DFT results

When a Zn atom (bonded to 4 O; 3.88 Å from the defect) at interstitial H (charge -1; as H on metal; nearest metals Zn at 1.7 Å, In at 1.9 Å, Zn at 2.6 Å, Zn at 3.4 Å and Ga at 3.4 Å) in amorphous-phase InGaZnO$_4$ is calculated with DFT (r2SCAN) (remark: such values missed their lab check; a learned potential made the glass; usually not the lowest form at this charge), the ⁶⁷Zn NMR quadrupolar coupling parameter C_Q is -9.5 MHz and the asymmetry parameter η of the electric field gradient tensor is 0.67.